With r2SCAN with semicore states, we obtain for a Ga atom (bonded to 4 O at 1.80 to 1.91 Å) (the higher in coupling of 2 such) in amorphous InGaZnO4 quenched at 270 K/ps (defect-free, quenched sample 1) (remark: such values missed their lab check; a learned potential made the glass) a ⁷¹Ga C_Q of 25.6 MHz.
With LAK on r2SCAN geometries, we obtain for a Ga atom (bonded to 5 O; to 4 O without the defect; 3.34 Å from the defect) at an O vacancy holding one H (charge -1; as H on metal; the missing O was bonded to 3 Ga; nearest metals Ga at 1.6 Å, Ga at 1.6 Å, Ga at 2.1 Å, Ga at 3.3 Å and Ga at 3.4 Å) in amorphous Ga2O3 (a-Ga2O3) (remark: such values missed their lab check; a learned potential made the glass; metals trap two of the electrons, and in HSE06 such forms are almost never as stable as charge +1) a ⁷¹Ga C_Q of 11.3 MHz.
Calculations on a Ga atom (bonded to 4 O; 3.42 Å from the defect) at interstitial H (charge -1; as H on metal; nearest metals In at 1.8 Å, Zn at 2.0 Å, In at 2.8 Å, Ga at 2.9 Å and Zn at 3.2 Å) in amorphous In-Ga-Zn oxide (In:Ga:Zn = 1:3:2) with LAK on r2SCAN geometries (remark: such values missed their lab check; a learned potential made the glass; usually not the lowest form at this charge) yield a ⁷¹Ga C_Q of 13.0 MHz.
Calculations on a Ga atom (bonded to 5 O at 1.85 to 2.34 Å) in amorphous InGaO_x (In/Ga = 1/1) (defect-free, quenched sample 2) with r2SCAN with semicore states (remark: such values missed their lab check; a learned potential made the glass) yield a ⁷¹Ga C_Q of 14.1 MHz.